Relaxed structures from a DFT study of these cases:
- C on O's site with added H near the interface of amorphous Al2O3 on amorphous InGaZn4O7
- C on O's site near the interface of amorphous Al2O3 on amorphous InGaZn4O7

They can include metastable forms and reference structures, such as a clean host or a free molecule. Learned potentials proposed many of the starting structures, and made any amorphous part.

A periodic cell (Al52CGa11In11O154Zn44, charge +2), relaxed in r2SCAN:
273
Lattice="11 0 0 0 11 0 0 0 25.5228" pbc="T T T"
O 2.202 0.311 0.031
Al 3.64 1.345 0.043
O 5.536 3.851 0.143
Zn 3.607 4.357 0.068
Zn 0.574 1.328 0.175
Zn 2.394 6.857 0.18
O 8.595 7.776 0.199
Al 10.693 4.592 0.337
Zn 5.107 8.655 0.378
Ga 6.672 0.498 0.511
Zn 10.558 7.906 0.456
O 7.019 9.729 0.597
In 7.59 5.848 0.664
O 3.21 8.795 0.758
Zn 8.659 2.296 1.398
O 3.001 5.603 1.431
O 6.018 7.23 1.44
O 3.991 1.857 1.704
O 10.458 1.549 1.826
O 7.802 3.973 2.031
O 6.923 1.344 2.125
O 10.853 4.474 2.13
O 0.808 7.628 2.136
In 5.766 3.172 2.221
In 7.747 8.47 2.159
Zn 4.463 6.544 2.363
Zn 1.334 5.745 2.513
O 8.638 6.589 2.583
Zn 2.336 8.864 2.552
Zn 10.683 10.897 2.789
Ga 3.078 0.943 3.028
O 9.529 9.366 3.037
O 1.687 10.668 3.042
Zn 0.358 2.781 3.155
O 4.9 4.857 3.22
In 8.971 4.795 3.614
Zn 10.475 7.691 3.575
O 3.779 7.928 3.606
O 6.965 9.649 3.692
O 2.186 2.4 3.821
O 4.413 -0.001 3.875
Zn 6.37 0.666 3.896
O 5.574 2.521 4.34
Zn 5.213 9.067 4.334
O 1.934 5.451 4.401
In 3.458 3.873 4.549
O 10.23 3.362 4.697
Zn 5.878 5.668 4.675
Ga 8.665 10.027 4.688
O 10.319 0.182 4.82
O 0.952 8.43 4.906
O 9.949 6.329 5.02
Zn 2.583 7.269 5.024
Zn 1.131 10.389 5.044
O 7.616 4.931 5.295
O 6.483 7.343 5.352
O 7.686 0.427 5.487
Zn 4.272 0.488 5.747
In 0.382 4.825 5.736
Ga 8.214 6.831 5.904
O 8.971 8.678 5.93
Zn 9.476 1.575 5.959
O 4.674 4.705 5.967
In 6.489 3.185 6.151
O 2.446 0.095 6.294
O 5.022 9.664 6.253
In 10.847 8.041 6.647
O 1.783 3.534 6.678
O 3.249 7.572 6.811
Zn 5.27 7.836 6.819
O 5.399 1.406 6.989
Zn 6.601 10.712 7.005
Zn 1.611 1.605 7.051
O 8.319 2.595 7.179
O 0.512 6.162 7.417
Zn 3.047 9.507 7.443
O 10.793 1.37 7.641
O 8.703 6.836 7.747
Zn 4.535 5.205 7.812
O 0.99 9.239 7.89
O 5.856 3.818 8.201
O 5.614 6.725 8.347
Zn 2.198 6.87 8.266
Zn 4.531 2.268 8.488
Ga 1.87 3.813 8.527
Zn 9.834 2.768 8.613
O 6.888 9.691 8.613
Zn 0.203 10.798 8.716
O 2.656 2.163 8.942
Zn 7.259 2.669 8.862
Zn 10.072 5.697 8.862
O 3.013 5.135 9.022
Zn 7.18 5.788 8.979
In 8.583 8.54 9.113
O 4.18 9.594 9.178
O 0.242 4.027 9.353
O 8.512 4.482 9.366
Zn 5.653 8.215 9.596
O 9.592 10.235 9.78
O 5.781 1.683 9.942
O 2.341 7.536 10.032
Zn 5.567 10.741 10.106
O 8.664 2.102 10.183
O 10.279 7.192 10.151
O 7.403 7.322 10.343
O 1.296 0.031 10.398
In 2.724 9.481 10.691
Ga 8.49 0.386 10.841
Zn 3.386 5.338 11.011
Ga 0.869 7.225 11.072
In 2.36 1.693 11.179
Ga 8.387 3.781 11.189
Ga 5.443 2.717 11.417
O 3.724 3.355 11.414
Zn 0.343 4.349 11.35
O 7.011 10.493 11.396
O 6.579 4.164 11.464
Zn 10.79 10.115 11.495
O 3.909 0.024 11.573
O 4.959 7.711 11.555
Zn 8.773 7.007 11.729
O 9.585 5.055 11.804
C 4.743 6.55 11.887
O 1.075 8.79 12.036
O 0.645 2.611 12.061
O 1.541 5.75 12.055
O 9.622 0.384 12.297
O 9.268 8.654 12.673
O 8.449 2.738 12.892
Zn 6.327 5.48 12.928
Zn 7.652 9.636 13.018
O 5.624 1.733 13.12
Ga 10.147 1.978 13.096
Al 4.241 0.453 13.251
O 3.005 1.639 13.522
O 8.012 6.283 13.638
Zn 10.867 8.589 13.72
Zn 9.658 5.31 13.776
O 2.966 7.466 13.894
Zn 4.25 3.206 13.985
Al 1.877 6.038 13.978
Ga 7.125 2.474 14.133
Zn 1.49 2.737 14.099
O 2.71 4.426 14.185
O 0.162 6.701 14.237
Zn 4.795 6.897 14.258
O 6.255 8.276 14.296
O 0.157 1.28 14.414
O 10.57 3.782 14.371
O 6.198 4.087 14.388
O 4.186 10.061 14.36
O 7.129 10.647 14.6
O 1.19 9.63 14.757
Al 2.817 8.946 14.865
Al 7.636 7.355 15.023
Al 5.736 9.764 15.324
Al 0.33 10.995 15.514
O 7.804 1.891 15.744
O 4.39 5.719 15.903
O 9.134 7.798 15.873
O 9.68 10.41 15.927
Al 8.093 0.174 15.962
O 4.439 3.149 16.025
O 1.789 5.964 15.953
Al 10.749 3.761 16.108
Al 2.914 4.406 16.09
Al 5.987 4.787 16.071
Al 0.156 6.727 16.068
O 1.49 3.199 16.213
O 6.828 6.401 16.244
O 3.205 8.409 16.513
O 5.303 0.154 16.595
O 10.12 5.399 16.613
O 6.484 8.964 16.761
O 0.933 0.478 17.013
O 7.434 4.152 16.99
Al 9.767 8.988 16.992
Al 4.801 1.787 17.109
O 0.374 8.221 17.061
O 9.853 2.832 17.245
Al 3.523 6.49 17.396
Al 1.595 1.956 17.519
Al 7.96 2.487 17.537
Al 8.587 5.359 17.584
O 7.745 0.132 17.732
Al 6.455 7.498 17.834
Al 1.969 8.682 17.803
O 3.266 1.535 17.95
O 3.118 4.73 17.859
Al 6.111 10.294 18.036
O 6.121 2.395 18.161
O 5.053 6.536 18.385
O 7.805 6.61 18.576
O 2.451 7.214 18.598
O 9.465 9.457 18.671
O 2.265 10.044 18.838
O 1.097 2.956 18.879
O 8.772 1.946 19.144
Al 10.207 3.085 19.117
O 9.204 4.593 19.121
O 5.952 8.833 19.093
Al 8.957 0.18 19.268
Al 3.357 0.36 19.276
O 5.12 0.182 19.358
Al 2.523 4.187 19.427
Al 5.74 3.116 19.715
O 6.469 4.707 20.043
O 1.167 5.29 20.037
O 3.936 3.126 20.082
Al 5.211 5.95 20.067
O 0.738 8.419 20.125
Al 10.008 8.52 20.064
O 10.689 0.27 20.249
Al 8.198 5.632 20.174
Al 2.04 6.968 20.316
Al 1.2 10.147 20.419
O 9.35 7.007 20.473
O 3.585 5.606 20.613
Al 5.035 8.662 20.595
O 7.756 10.814 20.557
O 2.449 0.44 20.795
Al 6.121 0.38 20.928
O 10.58 3.037 20.942
O 3.3 8.357 20.969
O 5.903 2.11 21.152
O 5.859 7.172 21.19
Al 0.611 4.378 21.417
O 9.53 9.203 21.646
Al 10.766 1.436 21.676
O 5.289 10.001 21.678
Al 4.241 2.664 21.845
O 8.375 5.563 22.034
O 2.219 3.771 22.065
O 1.832 6.633 22.125
Al 9.03 7.314 22.195
Al 8.416 10.495 22.228
O 0.959 10.076 22.355
O 9.248 1.139 22.515
Al 3.304 5.358 22.506
Al 2.362 0.331 22.586
Al 2.962 8.097 22.733
O 3.968 1.171 22.775
O 4.728 4.114 22.806
O 6.838 0.353 22.964
O 1.08 1.621 22.954
O 10.81 4.826 22.955
O 7.639 7.945 23.022
Al 5.977 7.238 23.096
O 4.206 6.866 23.162
Al 8.977 4.59 23.336
O 10.43 7.508 23.284
O 7.574 3.395 23.392
Al 10.622 9.325 23.384
Al 5.073 10.573 23.401
Al 7.913 1.677 23.541
O 3.26 9.865 23.497
Al 0.8 6.369 23.64
Al 1.657 3.273 23.784
O 8.967 9.965 23.898
Al 6.059 4.229 23.987
O 2.314 5.12 24.107
O 5.768 8.89 24.101
O 6.521 5.899 24.232
O 1.915 7.893 24.192
Al 7.724 8.893 24.573
O 3.021 2.733 24.775
Al 2.123 9.572 25.017
O 5.071 0.415 25.09
O 0.4 3.167 25.105
O 9.092 4.765 25.113
O 0.302 9.563 25.098
O 8.034 1.476 25.265
O 0.379 6.155 25.433

A periodic cell (Al52CGa11In11O154Zn44, charge -1, net moment 1 μB), relaxed in r2SCAN:
273
Lattice="11 0 0 0 11 0 0 0 25.5228" pbc="T T T"
O 2.179 0.347 0.02
Al 3.619 1.385 0.052
Zn 3.589 4.437 0.058
Zn 0.56 1.358 0.235
O 5.528 3.906 0.183
O 8.579 7.814 0.184
Zn 2.274 6.99 0.35
Zn 5.099 8.703 0.337
Al 10.688 4.622 0.371
Ga 6.668 0.56 0.481
Zn 10.533 7.939 0.466
O 7.015 9.784 0.566
In 7.57 5.872 0.656
O 3.22 8.867 0.788
O 3.002 5.647 1.449
O 6.006 7.255 1.418
Zn 8.63 2.341 1.486
O 3.956 1.89 1.723
O 10.438 1.587 1.87
O 6.869 1.394 2.124
O 7.758 4.023 2.081
O 0.865 7.637 2.103
In 7.741 8.5 2.111
O 10.86 4.516 2.158
In 5.697 3.222 2.285
Zn 4.477 6.563 2.39
Zn 1.365 5.746 2.589
O 8.68 6.638 2.573
Zn 2.37 8.919 2.621
Zn 10.727 10.917 2.814
O 9.536 9.394 2.956
Ga 3.048 0.973 3.065
O 1.676 10.692 3.051
Zn 0.331 2.816 3.187
O 4.859 4.91 3.334
Zn 10.465 7.703 3.536
O 3.789 7.935 3.64
In 8.92 4.858 3.66
O 6.943 9.611 3.656
O 4.397 0.008 3.849
O 2.154 2.453 3.814
Zn 6.296 0.652 3.85
O 5.488 2.546 4.396
O 1.944 5.492 4.456
Zn 5.266 8.973 4.463
Ga 8.638 10.042 4.601
O 10.174 3.39 4.715
In 3.413 3.865 4.682
O 10.273 0.183 4.801
Zn 5.714 5.771 4.856
O 0.897 8.377 4.865
O 9.934 6.322 5.047
Zn 2.594 7.332 5.093
Zn 1.001 10.318 5.221
O 7.544 5.045 5.304
O 7.665 0.473 5.351
O 6.32 7.407 5.589
Zn 4.288 0.53 5.732
In 0.362 4.851 5.751
O 8.897 8.657 5.789
Zn 9.41 1.599 5.918
Ga 8.094 6.892 5.938
O 4.629 4.679 6.118
O 2.428 0.243 6.166
In 6.433 3.262 6.205
O 5.089 9.785 6.225
O 1.815 3.588 6.621
In 10.715 7.956 6.618
O 3.241 7.764 6.855
Zn 6.667 10.831 6.919
Zn 1.496 1.654 6.988
O 5.394 1.481 7.06
O 8.171 2.477 7.169
Zn 5.335 8.191 7.282
O 0.552 6.178 7.439
O 0.739 9.526 7.442
Zn 2.778 9.628 7.434
O 10.682 1.497 7.576
O 8.726 6.923 7.751
Zn 4.65 5.128 8.011
O 6.222 4.058 8.242
Zn 2.326 6.806 8.235
O 6.796 9.65 8.435
Zn 9.675 2.888 8.536
Ga 1.945 3.83 8.49
O 5.575 6.777 8.547
Zn 4.233 1.222 8.596
Zn 0.021 10.862 8.623
O 2.514 2.097 8.809
Zn 6.952 2.368 8.83
Zn 7.287 5.657 8.864
O 3.812 10.341 8.923
Zn 10.204 5.738 8.954
O 3.056 5.126 9.105
In 8.348 8.52 9.246
O 0.34 3.988 9.35
O 8.746 4.479 9.359
O 9.524 10.174 9.713
O 2.328 7.733 9.867
O 5.663 1.4 9.986
Zn 5.756 10.286 10.041
O 8.541 2.05 10.094
O 1.151 10.943 10.234
O 10.397 7.156 10.263
Zn 5.45 7.1 10.444
O 7.518 7.074 10.462
In 2.847 9.612 10.696
Ga 8.584 0.394 10.857
In 2.124 1.669 10.911
Ga 8.382 3.66 11.128
Ga 1.048 7.247 11.07
O 4.812 8.912 11.113
O 3.626 3.126 11.343
Zn 0.328 4.334 11.316
Zn 3.421 5.064 11.27
Zn 10.801 10.004 11.432
O 7.222 10.338 11.374
Ga 5.326 2.452 11.493
O 6.567 3.859 11.455
O 9.554 4.899 11.85
Zn 8.976 6.918 11.809
O 3.364 0.307 11.959
O 1.534 5.7 12.041
O 1.238 8.809 12.046
O 0.765 2.644 12.121
C 4.859 6.144 12.114
O 9.77 0.439 12.259
O 9.466 8.685 12.597
Zn 5.24 8.103 12.778
Zn 6.489 5.215 12.903
O 8.523 2.666 13
O 5.641 1.519 13.135
Zn 7.954 9.725 13.073
Ga 10.3 2.02 13.199
Al 4.186 0.432 13.476
O 8.043 6.208 13.625
Zn 0.074 8.59 13.665
Zn 9.448 4.949 13.844
Al 1.551 5.835 14.021
Zn 4.191 5.824 13.956
O 2.736 7.213 14.016
Zn 1.907 2.542 14.136
O 10.944 6.705 14.133
Ga 7.078 2.357 14.151
O 2.743 4.435 14.213
O 6.527 8.289 14.179
O 4.296 9.692 14.198
O 0.459 1.156 14.298
O 10.755 3.727 14.358
O 6.442 4.048 14.484
O 7.195 10.67 14.602
O 3.354 1.241 14.755
Al 2.854 8.711 14.896
O 1.301 9.549 14.874
Al 7.639 7.187 15.046
Al 5.837 9.661 15.233
Al 0.435 10.967 15.52
O 7.868 1.901 15.838
O 9.722 10.384 15.827
Al 8.172 0.195 15.941
O 1.202 5.616 15.907
O 4.384 5.634 15.933
Al 10.725 6.734 15.95
O 9.091 7.806 15.896
O 1.797 3.062 16.118
Al 0.166 4.082 16.061
Al 3.159 4.204 16.1
Al 5.939 4.52 16.131
Al 4.136 1.448 16.346
O 4.674 3.138 16.269
O 6.932 6.172 16.314
O 9.733 5.321 16.402
O 5.2 10.997 16.432
O 3.168 8.194 16.563
O 6.386 8.799 16.69
Al 9.786 9.026 16.969
O 0.729 0.443 17.108
O 0.296 8.107 17.055
O 10.679 3.014 17.312
O 7.191 3.901 17.305
Al 1.311 2.023 17.507
Al 8.363 5.224 17.538
Al 3.586 6.466 17.462
O 7.643 0.045 17.653
Al 7.64 2.194 17.714
O 3.087 1.409 17.756
O 3.055 4.76 17.834
Al 1.881 8.55 17.805
Al 6.483 7.436 17.87
Al 5.998 10.205 17.902
O 5.08 6.508 18.441
O 7.798 6.544 18.623
O 2.462 7.161 18.656
O 9.476 9.453 18.654
O 9.078 1.829 18.764
O 2.139 9.961 18.79
O 6.399 1.97 18.937
Al 3.199 0.334 19.125
O 1.301 2.835 19.114
Al 10.331 3.13 19.056
O 9.175 4.519 19.076
O 6.056 8.811 19.074
O 4.915 10.955 19.206
Al 9.066 0.151 19.272
Al 2.546 4.13 19.405
Al 5.759 3.195 19.951
O 3.961 3.187 20.116
O 1.214 5.255 20.078
Al 9.998 8.489 20.05
O 6.481 4.783 20.201
Al 8.259 5.592 20.172
Al 5.241 6.05 20.163
O 0.724 8.37 20.169
O 10.693 0.231 20.29
Al 2.075 6.94 20.362
Al 1.201 10.093 20.427
Al 6.089 0.597 20.476
O 9.396 6.961 20.472
O 7.779 10.992 20.522
Al 5.073 8.841 20.579
O 3.626 5.671 20.693
O 2.449 0.386 20.758
O 10.531 3.033 20.923
O 3.342 8.434 20.998
O 5.858 7.322 21.233
O 5.782 2.111 21.368
Al 0.644 4.304 21.418
O 9.423 9.197 21.582
O 5.399 10.242 21.577
Al 10.748 1.438 21.671
Al 4.113 2.699 21.918
O 2.266 3.729 22.099
O 8.419 5.562 22.053
O 1.863 6.669 22.155
Al 9.034 7.328 22.186
Al 8.356 10.545 22.213
O 0.943 10.062 22.363
O 9.238 1.171 22.525
Al 2.335 0.324 22.565
Al 3.322 5.394 22.552
Al 3 8.128 22.76
O 3.862 1.211 22.859
O 1.05 1.632 22.938
O 4.704 4.141 22.87
O 10.854 4.781 22.965
Al 5.98 7.285 23.114
O 7.662 7.932 23.062
O 6.917 0.314 23.201
O 4.221 6.882 23.206
O 10.459 7.519 23.253
Al 5.122 10.711 23.323
O 7.585 3.41 23.433
Al 9.003 4.591 23.357
Al 10.636 9.328 23.404
O 3.27 9.883 23.483
Al 7.945 1.691 23.608
Al 0.837 6.386 23.658
Al 1.624 3.299 23.815
O 9.015 9.968 23.871
Al 6.059 4.245 24.014
O 2.283 5.134 24.11
O 5.763 8.934 24.058
O 6.524 5.915 24.235
O 1.945 7.906 24.229
Al 7.722 8.958 24.547
O 2.98 2.79 24.832
Al 2.142 9.607 25.018
O 5.055 0.477 25.093
O 0.367 3.183 25.135
O 9.093 4.794 25.134
O 0.316 9.566 25.111
O 8.096 1.533 25.336
O 0.352 6.183 25.432

A periodic cell (Al52CGa11In11O154Zn44, charge +3, net moment 1 μB), relaxed in r2SCAN:
273
Lattice="11 0 0 0 11 0 0 0 25.5228" pbc="T T T"
O 2.214 0.287 0.019
Al 3.649 1.327 0.024
O 5.51 3.795 0.135
Zn 3.579 4.314 0.057
Zn 0.586 1.302 0.176
Zn 2.403 6.849 0.2
O 8.614 7.765 0.219
Al 10.707 4.556 0.33
Zn 5.125 8.653 0.404
Ga 6.681 0.487 0.506
Zn 10.575 7.883 0.452
O 7.036 9.719 0.603
In 7.617 5.846 0.681
O 3.223 8.776 0.761
Zn 8.664 2.301 1.377
O 3.011 5.573 1.424
O 6.042 7.225 1.459
O 3.977 1.864 1.684
O 10.464 1.548 1.821
O 7.804 3.975 2.03
O 6.927 1.348 2.113
O 10.864 4.449 2.126
O 0.827 7.616 2.131
In 5.766 3.167 2.205
In 7.761 8.469 2.176
Zn 4.467 6.539 2.346
Zn 1.337 5.727 2.5
Zn 2.341 8.864 2.55
O 8.671 6.593 2.602
Zn 10.684 10.896 2.776
Ga 3.083 0.948 3.011
O 1.694 10.674 3.023
O 9.541 9.365 3.052
Zn 0.371 2.767 3.159
O 4.923 4.859 3.203
In 8.988 4.786 3.61
Zn 10.486 7.684 3.558
O 3.797 7.929 3.595
O 6.981 9.661 3.704
O 2.199 2.396 3.835
O 4.424 0.006 3.855
Zn 6.39 0.674 3.882
O 5.563 2.524 4.337
Zn 5.21 9.097 4.31
O 1.946 5.455 4.388
In 3.482 3.884 4.525
Zn 5.91 5.68 4.644
O 10.25 3.367 4.706
Ga 8.688 10.044 4.698
O 10.338 0.2 4.814
O 0.984 8.452 4.886
O 9.969 6.346 5.029
Zn 2.6 7.266 5.005
Zn 1.154 10.416 5.016
O 7.634 4.932 5.285
O 6.523 7.352 5.328
O 7.706 0.462 5.471
Zn 4.291 0.531 5.716
In 0.4 4.849 5.731
Zn 9.492 1.614 5.933
O 4.681 4.746 5.941
Ga 8.245 6.845 5.895
O 9.002 8.707 5.961
In 6.498 3.208 6.135
O 2.463 0.126 6.275
O 5.02 9.682 6.25
In 10.898 8.077 6.627
O 1.798 3.573 6.689
O 3.262 7.58 6.795
Zn 5.275 7.822 6.751
O 5.404 1.434 6.981
Zn 1.628 1.649 6.996
Zn 6.611 10.753 6.978
O 8.338 2.628 7.178
O 0.531 6.195 7.416
Zn 3.105 9.533 7.39
O 10.821 1.4 7.614
O 8.693 6.842 7.745
Zn 4.53 5.247 7.783
O 1.051 9.241 7.915
O 5.851 3.861 8.171
O 5.604 6.772 8.335
Zn 2.213 6.919 8.271
Zn 4.54 2.312 8.469
Ga 1.874 3.849 8.531
Zn 9.86 2.792 8.585
O 6.952 9.759 8.58
Zn 0.246 10.831 8.673
Zn 10.078 5.727 8.835
Zn 7.277 2.762 8.85
O 2.669 2.208 8.958
O 3.026 5.168 9.027
Zn 7.175 5.853 8.959
In 8.629 8.575 9.06
O 4.214 9.633 9.179
O 0.24 4.064 9.358
O 8.495 4.546 9.369
Zn 5.737 8.342 9.467
O 9.621 10.283 9.733
O 5.795 1.768 9.939
O 10.297 7.23 10.121
O 2.398 7.529 10.065
Zn 5.535 10.833 10.139
O 8.701 2.177 10.168
O 7.391 7.413 10.316
O 1.276 0.084 10.391
In 2.708 9.537 10.635
Ga 8.491 0.444 10.722
Zn 3.293 5.37 11.018
Ga 0.876 7.269 11.059
In 2.339 1.758 11.155
Ga 8.373 3.852 11.174
Ga 5.43 2.803 11.4
O 3.711 3.44 11.433
Zn 0.282 4.395 11.358
O 7.028 10.58 11.354
O 3.9 0.112 11.513
O 6.57 4.238 11.458
Zn 10.772 10.146 11.467
O 4.878 7.739 11.628
Zn 8.754 7.08 11.7
O 9.539 5.144 11.824
C 4.787 6.593 11.912
O 0.596 2.642 12.044
O 1.102 8.841 11.999
O 1.523 5.774 12.058
O 9.54 0.401 12.284
O 9.327 8.718 12.579
O 8.425 2.816 12.891
Zn 6.368 5.567 12.921
Zn 7.91 9.931 12.968
O 5.61 1.81 13.112
Ga 10.098 2.009 13.066
Al 4.236 0.531 13.193
O 2.968 1.688 13.477
O 7.95 6.409 13.677
Zn 10.874 8.616 13.684
Zn 9.587 5.385 13.802
O 2.877 7.49 13.919
Zn 4.219 3.236 13.99
Al 1.811 6.043 14.001
Ga 7.096 2.569 14.13
Zn 1.447 2.771 14.073
O 2.715 4.453 14.21
O 0.103 6.752 14.225
O 4.165 10.143 14.263
O 0.059 1.366 14.439
O 10.577 3.876 14.354
O 6.147 4.193 14.369
O 5.998 8.152 14.426
O 1.123 9.749 14.65
O 7.109 10.511 14.595
Al 2.743 9.094 14.726
Zn 4.501 7.105 14.911
Al 7.504 7.4 15.125
Al 5.649 9.731 15.326
Al 0.263 0.049 15.499
O 7.735 1.853 15.704
Al 8.031 0.13 15.949
O 1.664 5.877 15.926
O 9.067 7.782 15.922
O 9.641 10.403 15.904
O 4.509 3.152 16.043
Al 10.73 3.762 16.094
Al 2.809 4.404 16.126
Al 5.941 4.703 16.124
O 4.291 5.653 16.128
Al 0.086 6.723 16.056
O 1.464 3.155 16.22
O 6.722 6.354 16.304
O 3.244 8.65 16.35
O 5.316 0.115 16.587
O 10.072 5.387 16.616
O 6.508 8.915 16.771
O 0.905 0.455 17.003
O 7.432 4.105 16.986
O 0.4 8.232 16.995
Al 9.775 8.987 16.981
Al 4.814 1.752 17.111
O 9.838 2.81 17.224
Al 1.589 1.915 17.533
Al 7.966 2.432 17.526
Al 8.584 5.3 17.615
O 7.742 0.109 17.725
Al 2.051 8.679 17.671
Al 3.623 6.182 17.756
O 3.271 1.49 17.935
Al 6.472 7.446 17.892
O 3.041 4.545 17.959
Al 6.122 10.245 18.037
O 6.134 2.352 18.166
O 5.148 6.404 18.55
O 2.505 7.221 18.549
O 7.831 6.561 18.609
O 9.476 9.419 18.669
O 2.272 9.989 18.805
O 1.083 2.861 18.929
O 8.779 1.899 19.135
Al 10.205 3.031 19.125
O 9.216 4.54 19.134
O 5.931 8.776 19.093
Al 8.974 0.137 19.271
Al 3.369 0.3 19.256
O 5.137 0.139 19.351
Al 2.498 4.05 19.582
Al 5.788 3.041 19.737
O 1.16 5.276 20.02
O 3.981 3.034 20.133
O 6.527 4.615 20.119
O 0.742 8.373 20.118
Al 10.013 8.468 20.062
O 10.698 0.239 20.243
Al 8.237 5.578 20.206
Al 5.276 5.842 20.233
Al 2.012 6.963 20.301
Al 1.206 10.104 20.393
O 9.397 6.942 20.498
O 7.77 10.753 20.549
O 3.599 5.532 20.622
Al 5.04 8.592 20.61
O 2.47 0.375 20.776
Al 6.138 0.303 20.926
O 10.55 3.028 20.956
O 3.307 8.293 20.959
O 5.973 2.037 21.17
O 5.894 7.135 21.249
Al 0.544 4.407 21.414
O 9.53 9.154 21.638
Al 10.768 1.417 21.665
O 5.299 9.938 21.679
Al 4.344 2.58 21.872
O 2.159 3.776 22.005
O 8.364 5.544 22.059
O 1.826 6.605 22.117
Al 9.04 7.29 22.214
Al 8.433 10.455 22.229
O 0.972 10.028 22.341
O 9.25 1.106 22.5
Al 3.281 5.313 22.504
Al 2.373 0.28 22.566
Al 2.964 8.052 22.733
O 3.994 1.104 22.768
O 4.734 4.07 22.802
O 1.099 1.582 22.92
O 6.853 0.294 22.97
O 10.781 4.824 22.967
Al 5.985 7.213 23.146
O 7.654 7.914 23.058
O 4.207 6.817 23.163
O 10.441 7.487 23.302
O 7.567 3.364 23.399
Al 8.962 4.566 23.358
Al 10.645 9.297 23.389
Al 5.084 10.521 23.406
Al 7.917 1.642 23.53
O 3.268 9.819 23.49
Al 0.805 6.341 23.65
Al 1.65 3.231 23.743
O 8.995 9.941 23.898
Al 6.057 4.198 24.006
O 2.299 5.069 24.086
O 5.77 8.855 24.12
O 1.925 7.854 24.197
O 6.524 5.864 24.265
Al 7.751 8.88 24.589
O 3.027 2.696 24.721
Al 2.14 9.546 25.014
O 5.078 0.382 25.092
O 0.403 3.131 25.08
O 9.095 4.733 25.131
O 0.323 9.54 25.099
O 8.047 1.452 25.256
O 0.392 6.123 25.442
